Within r2SCAN+rVV10, LiUNpSe4 (Imma, #74) is found to have a magnitude of m_s(U) with SOC of 2.00 μB, a magnitude of m_s(Np) with SOC of 3.47 μB and a total spin magnetic moment with spin-orbit coupling of 5.78 μB per formula unit.